At the PBEsol level, HfNb2Si3 [Cmmm] shows a theoretical density of 7.797 g/cc, an average distance from each atom to its closest neighbor of 2.610 angstrom, a cell parameter a of 3.627 angstrom, a b-axis length of 4.635 angstrom, a c of 11.37 angstrom and an average of the 12 shortest interatomic distances from the Nb site of 2.837 angstrom.
At the PBE level, SrBiSi2 [P4/mmm] (at 0.5 GPa) (remark: doubtful) shows an average electron speed at the Fermi level of 5.523 10⁵ m/s.